Calculated properties

[TM] AlIn₂Se₃ in P1, no. 1, 2D slab, thickness of 2 layers: ionization energy = 5.76 eV
[HLE17] AgLuTe₂(101̄0) surface in P3̄m1, no. 164, 11.1 Å thick film: ionization energy = 6.42 eV
[PBEsol] Cs₂H₂S₄Th(110) surface in P1̄, no. 2, 13.1 Å thick film: ionization energy = 4.76 eV
[HSEsol] Br₂Cl₂MgRb₂(100) surface in I4/mmm, no. 139, 12.5 Å thick film: ionization energy = 6.54 eV
[HSE06] As₂CaO₈V(100) surface in C2/m, no. 12, 4.0 Å thick film: ionization energy = 6.51 eV
[PBEsol] scheelite-type barium molybdate(VI) in I4₁/a, no. 88, (001) surface, 9.5 Å thick film: ionization energy = 6.96 eV
[r²SCAN] CdHg₂S₂Se(010) surface in Cmc2₁, no. 36, 3.6 Å thick film: ionization energy = 5.64 eV
[HSE06] CdO in P63/m, (10-10) surface, 19.7 Å film: ionization energy = 5.66 eV
[r²SCAN] BiO₆ScSr₂(112̄0) surface in R3̄, no. 148, 5.8 Å thick film: ionization energy = 5.71 eV
[HSEsol] AuBr₄Cl₂Cs₂Cu(100) surface in I4/mmm, no. 139, 3.7 Å thick film: ionization energy = 6.30 eV
[PBEsol] delafossite ScCuO2 in R-3m, (11-20) surface, 9.6 Å film: ionization energy = 4.31 eV
[PBEsol] Pb₇Se₆Te(001) surface in C2/m, no. 12, 9.6 Å thick film: ionization energy = 4.49 eV
[r²SCAN+rVV10] HgS₂Te₃Zn₄(112̄0) surface in R3m, no. 160, 6.2 Å thick film: ionization energy = 5.62 eV
[LDA] Ge₄MnSe₅(100) surface in I4, no. 79, 8.7 Å thick film: ionization energy = 4.32 eV
[PBEsol] In₂O₈SnTe(010) surface in Cmmm, no. 65, 7.0 Å thick film: ionization energy = 7.57 eV
[rVV10] Mn₂S₆Sn in C2/m, no. 12, 2D slab, 1-layer: ionization energy = 6.31 eV
[HISS] AcBr₂I(001) surface in Cmcm, no. 63, 9.5 Å thick film: ionization energy = 7.76 eV
[r²SCAN+D3(BJ)] GaInSSe in Cm, no. 8, 2D slab, 1-layer (remark: doubtful): ionization energy = 5.72 eV
[HSE06] MgCdSSe in Pmn21, (100) surface, 6.2 Å film: ionization energy = 6.54 eV
[PBEsol] AcSCl in F-43m, (110) surface, 7.4 Å film: ionization energy = 4.75 eV
[PBEsol] orthorhombic CaZrO3 in Pnma, (001) surface, 11.1 Å film: ionization energy = 5.93 eV
[PBEsol] cesium tetrahydroborate, film with its surfaces parallel to the (001) planes, approximately 14 Å thick, indexed in the ordered unit cell, with Cl on the outermost H sites: ionization energy = 4.42 eV
[N12] Br₂CdI₂Pb in C2/m, no. 12, 2D slab, thickness of 2 layers: ionization energy = 6.21 eV
[LDA] ZnBr2 in I-42d, (110) surface, 8.2 Å film: ionization energy = 7.02 eV